When the short-circuited TiN(111)/Pca2_1-ZrO₂(001)/TiN(111) heterostructure with each electrode terminated by its Ti plane (8 cation planes thick, rock-salt TiN strained to fit the film, abrupt single-domain model, polarization counted from cubic fluorite, with 1/2 O added for each outermost cation at its top interface, polarized away from the top interface) is calculated with r²SCAN+rVV10 (remark: not checked against measurements; a band edge is near the Fermi level in r2SCAN+rVV10, so carriers may spill into the film), the electric field across the film thickness (negative when opposing the polarisation) is -1.9 MV/cm.
We ran hybrid DFT (HSE06) on Al on B's site next to B on N's site in h-BN (P63/mmc) (at the measured lattice, charge -1, spin 1/2, about Cs symmetry, nucleus: B with 3 B at 1.62 to 1.82 Å and 1 Al at 1.91 Å, part of the defect and with the most spin) (remark: in a test radical the isotropic part was over 25% off the all-electron value) and found that its smallest-magnitude principal value of the ¹¹B hyperfine tensor is 128 MHz, its principal ¹¹B hyperfine coupling constant with the second-largest absolute value is 130 MHz, its ¹¹B principal hyperfine component A_zz (largest in magnitude) is 226 MHz and its core spin-polarisation contribution to the ¹¹B Fermi contact term is -39.2 MHz.
When the gas-phase dissociative ionization e⁻ + ScH(NEtMe)2 → ScH(NEtMe) + NEtMe⁺ (rearranged) + 2 e⁻ is calculated with PBE0-D3(BJ)//ωB97X-D3(BJ) (remark: not checked against measurements), the thermodynamic threshold energy at 0 K is 8.94 eV.
When interstitial W in monoclinic HfO2 (P21/c) (net spin 1 μB at charge +1 and 0 μB at charge 0) is calculated with DFT (r2SCAN) (remark: the spin is unsure; the host also self-traps holes; such values missed their lab check), the emission linewidth at 0 K for hole capture by the 0 charge state is 0.46 eV.
We ran DFT (LDA) on a parallel bilayer of CdI2-type CaCl2 sliding from AbC AbC to AbC BcA stacking (registry given bottom first, anions in caps) (remark: not checked against measurements) and found that its lattice constant a (taken from the isolated layer and kept fixed) is 3.986 Å, its sliding energy barrier from AbC BcA stacking is 24.55 meV per unit cell, its sliding barrier per area (out of AbC BcA stacking) is 1.784 meV/Å², its sliding barrier out of AbC AbC stacking is 9.59 meV per unit cell and its peak interlayer shear stress (out of AbC BcA stacking) is 362 MPa.
We ran a mean-field microkinetic model on r²SCAN+rVV10//rev-vdW-DF2 (worse than guessing on published processes) on thermally activated ALD of Rh on rhodium (100) with a Rh(hexafluoroacetylacetonato)(CO)₂ half-cycle followed by the Si₂H₆ half-cycle (doses: 10 Pa for 2 s then 100 Pa for 10 s, with 5 s purges, hfac: hexafluoroacetylacetonate) (remark: this model missed its lab check; the model has no sink for the precursor's carbon, so any that stays limits growth; no growth of Rh, with solid RhSi favoured; that may be false, as this functional puts deposition too far uphill) and found that its net Rh gain per ALD cycle at a substrate temperature of 200 °C is 0.00 atoms/nm², its net Rh gain per ALD cycle at a substrate temperature of 300 °C is 0.00 atoms/nm² and its net Rh gain per ALD cycle at a substrate temperature of 400 °C is 0.00 atoms/nm².
When Si–Si cleavage through NH₃-assisted water attack on SiH₂F-SiH₃ (a molecular model of silicon) in aqueous solution (3 additional explicit water molecules, 1 M etchant, associative mechanism) is calculated with DLPNO-CCSD(T)/CBS//B3LYP-D4 plus ωB97M-V/SMD solvation (remark: this method missed its lab check), the relative Gibbs energy of the pre-reactive complex (25 °C, separated reactants as zero) is 31.7 kJ/mol, the G(TS1) − ΣG(isolated reactants) at 25 °C (Si–O bond formation and 2 H transfers) is 54.7 kJ/mol, the free-energy difference at 25 °C (first intermediate, an adduct, minus separated reactants) is 29.1 kJ/mol, the Gibbs energy change from the separated reactants to transition state 2 (Si–Si bond scission) at 25 °C is 53.8 kJ/mol, the ΔG(separated reactants → Int2) at 25 °C, with the bond cleaved and a new substituent on the central atom is 38.7 kJ/mol and the free energy of the product complex with respect to the isolated reactants at 25 °C is -90.8 kJ/mol.
We ran DD-PBE0 on HSE06 geometries on the O self-interstitial complexed with Ge at the La position (Oᵢ–Ge_La) in hexagonal La₂O₃ (charge 0, spin 1/2, about C1 symmetry, nucleus: Ge with 4 O at 1.76 to 1.78 Å, part of the defect, 3.1 Å from the atom with the most spin) (remark: this charge is never the stable one; the isotropic part lacks core polarization) and found that its a_iso(⁷³Ge) is 8.93 MHz and its ⁷³Ge dipolar hyperfine constant T (A∥ = a_iso + 2T) is 0.18 MHz.
We ran DD-PBE0 on HSE06 geometries on Si at the Y position complexed with Ge at the Y position (Si_Y–Ge_Y) in C-type Y₂O₃ (charge +1, spin 1/2, on the Y site with 6 O at a mean 2.28 Å and the Y site with 6 O at a mean 2.28 Å, about C1 symmetry, nucleus: Si with 4 O at 1.66 to 1.69 Å, part of the defect, 3.97 Å from the atom with the most spin) (remark: this charge is never the stable one; the isotropic part lacks core polarization) and found that its ²⁹Si a_iso is -0.84 MHz and its b(²⁹Si) (A∥ = a + 2b) is 0.20 MHz.
We ran PBEsol ΔSCF on r²SCAN+rVV10 geometries on a C atom (in C7H9; bonded to 2 H and 2 C) of the adsorbed product of the step Ru(EtCp)2 → Ru(EtCp)* + EtCp* on Ir(111) (clean surface) (surface coverage 0.98 nm⁻²) (remark: not checked against measurements; the product may have lower forms) and found that its core-level C 1s binding-energy shift (relative to C bonded to 2 H and 2 C in gaseous Ru(EtCp)2, after adding the adsorbate-free surface's work function) is -0.18 eV.
We ran HSE06 on r²SCAN geometries on a Zn atom (bonded to 4 O; 2.90 Å from the defect) (the lower in coupling of 2 such) at interstitial H (charge -1; as H on metal; nearest metals Zn at 1.6 Å, Zn at 1.8 Å, Ga at 2.8 Å, Zn at 2.9 Å and Zn at 2.9 Å) in amorphous Ga-Zn mixed oxide with a molar Ga-to-Zn ratio of 1:1 (remark: such values missed their lab check; a learned potential made the glass; usually not the lowest form at this charge) and found that its electric quadrupole interaction constant C_Q(⁶⁷Zn) is -18.4 MHz.
When Ti at the Si position complexed with antisite Si on the C sublattice (Ti_Si–Si_C) in 4H-SiC (4H polytype, charge 0, on the C site with 4 Si at 1.89 Å and the Si site with 4 C at 1.88 to 1.89 Å, atom: Si with 3 Si at 2.17 to 2.18 Å and 1 Ti at 2.35 Å, part of the defect) is calculated with HSE06 ΔSCF on r²SCAN geometries (remark: such values missed their lab check; the frozen core may make Si's shifts 10 to 20% too large), the Si 2p core-level shift with respect to the site-averaged pristine bulk value is -3.23 eV.